Computed values

TiSSe, sheet, on the lattice of SnSSe by HSE06 -> computed band gap 1.13 eV